First-principles data

When a V(Si)^{0} center in YCo5Si3 (No. 176) (site 6h at 0.25 0.13 0.25, Si-rich) is calculated with r2SCAN meta-GGA, the energy of formation with atoms fixed at their unrelaxed positions is 3.85 eV and the change in net magnetic moment is 4.3 Bohr magnetons.
When the N(As)-V(Ga) associate in zinc-blende GaAs (No. 216) is calculated with HSE06 hybrid DFT (remark: v_Ga can rearrange into a lower defect), the association energy ((N(As)-V(Ga))^{1-} formed from N(As)^{0} + V(Ga)^{1-}, energy released on pairing) is 0.44 eV, the association energy ((N(As)-V(Ga))^{2-} formed from N(As)^{0} + V(Ga)^{2-}, energy released on pairing) is 0.45 eV and the association energy ((N(As)-V(Ga))^{3-} formed from N(As)^{0} + V(Ga)^{3-}, energy released on pairing) is 0.50 eV.
We ran r2SCAN meta-GGA on a neutral Cl vacancy in Sm2SCl4 (C2/c) (site 8f at 0.09 0.4 0.42, Cl-rich) and found that its energy of formation is 4.34 eV.
We ran HSE06 hybrid DFT on half-Heusler YPdSb(100) surface (terminated by half a layer of Pd over YSb, from the bulk band edges) and found that its E_vac − E_CBM is 3.22 eV.
When interstitial As in h-BN (P63/mmc) is calculated with DD-RSH-CAM (remark: further charges may be stable), the zero-phonon line for electron capture in charge state +1 is 3.77 eV, the Franck–Condon relaxation energy on electron trapping by the +1 charge state is 0.62 eV, the PL band maximum ħω_max for radiative capture of a CBM electron in charge state +1 is 3.15 eV and the emission linewidth at 300 K for electron capture by the +1 charge state is 0.58 eV.
When the (100) surface of ErCoSi (Pnma) (ending in Si over Co) is calculated with r2SCAN meta-GGA, the outward relaxation of surface Si atoms relative to the slab center is 0.01 Å.
We ran r²SCAN with HSE06 band edges on a P(As) center in MgAs2 (No. 98) (in the growth that favours it most) and found that its formation energy at the VBM for charge state 0 is 0.12 eV.
When Br on Se's site in TeSe (P1) (site 1a at 0.5 0.23 0.68) is calculated with r²SCAN+rVV10 with HSE06 band edges (remark: further charges may be stable), the photoluminescence linewidth at 300 K for recombination of a valence-band hole with the defect in charge state 0 is 0.32 eV.
When Ca2PtRhO6(101) surface (No. 12) (terminated by 2 O over O) is calculated with r2SCAN meta-GGA, the outward relaxation of surface O atoms relative to the slab center is -0.04 Å.
When a neutral Si vacancy in Sn6SiO8 (F-43m) (Si-rich) is calculated with r2SCAN meta-GGA (remark: Another defect let the crystal relax to a form that is 7 meV per atom lower, so the crystal is unstable at 0 K, and these numbers are for the undistorted form), the energy of formation is 9.45 eV.
When Ga on Ge's site in SrGa2Ge2O8 (P21/c) (site 4e at 0.06 0.08 0.74, in the growth that favours it most) is calculated with r²SCAN with HSE06 band edges, the ΔH_f (E_F = E_VBM + E_g/2) is 1.25 eV.
We ran HSE06 hybrid DFT on the (22-3) surface of Ca2W3O8 (Cm) (ending in Ca2WO4 (out of Ca2W3O8) over Ca2W3O8, from the bulk band edges) and found that its ionization potential is 4.12 eV.
We ran r²SCAN with HSE06 band edges on a V(O) center in NaAlSiO4 (No. 29) (site 4a at 0.24 0.35 0.4) (remark: further charges may be stable) and found that its transition level (2+/0) above E_v is 2.64 eV and its transition level (2+/0) below E_c is 3.88 eV.
When vanadium replacing Ni in CdI2-type NiO2 (in equilibrium with the phases into which the crystal would decompose) is calculated with r²SCAN+rVV10 with HSE06 band edges (remark: further charges may be stable), the ΔH_f (E_F = E_VBM + E_g/2) is 1.46 eV.
We ran HSE06 hybrid DFT on Zn vacancy in ZnTe (F-43m) and found that its magnetic moment (q = -1) is 1 Bohr magnetons and its magnetic moment (q = -2) is 0 Bohr magnetons.
When a P(N) center in 2H-AlN is calculated with r²SCAN with HSE06 band edges, the emission linewidth at 300 K for electron capture by the +1 charge state is 0.57 eV.
We ran r²SCAN with HSE06 band edges on N on O's site in Ba2Zr7O16 (R-3) (site 18f at 0.01 0.29 0.14, in the growth that favours it most) (remark: further charges may be stable) and found that its formation energy at the VBM for charge state +3 is -2.89 eV, its formation energy at the VBM for charge state +2 is -1.88 eV, its formation energy at the VBM for charge state +1 is 0.11 eV, its formation energy at the VBM for charge state 0 is 2.18 eV and its formation energy at the VBM for charge state -1 is 3.97 eV.
We ran r2SCAN meta-GGA on Ca4MgS5(010) surface (No. 71) (terminated by Ca4MgS5 over Ca4MgS5, from the bulk band edges) and found that its ionization potential is 5.05 eV.
We ran r²SCAN+rVV10 with HSE06 band edges on a V(Se) center in MgAl2Se4 (No. 166) (site 6c at 0 0 0.3, in the growth that favours it most) (remark: further charges may be stable) and found that its ΔH_f (E_F = E_VBM + E_g/2) is 1.14 eV.
When a V(Sb) center in CaAgSbTe3 (No. 11) is calculated with HSE06 hybrid DFT (remark: further charges may be stable), the transition level (1+/3-) above E_v is 0.15 eV and the transition level (1+/3-) below E_c is 1.07 eV.
We ran DD-RSH-CAM on a F(O) center in rutile GeO2 (remark: further charges may be stable) and found that its donor level (1+/0) above E_v is 5.18 eV and its donor level (1+/0) below E_c is 0.02 eV.
We ran r2SCAN meta-GGA on V5S8 (No. 12) and found that its heat of formation is -1.20 eV per atom.
When the (20-1) surface of YMgAu4 (C2/m) (ending in YAu2 over MgAu2) is calculated with r2SCAN meta-GGA, the vacuum work function is 3.95 eV.
We ran HSE06 hybrid DFT on Al on Ga's site next to interstitial Li in wurtzite GaN (P63mc) and found that its magnetic moment (q = +1) is 0 Bohr magnetons.